Calculated properties

Q: What does DD-RSH-CAM give for Cl in an interstitial position in aluminium nitride (AlN) (remark: this charge state isn't settled)?
A: The shortest Cl–N separation, defect charge +2 is 1.61 angstrom.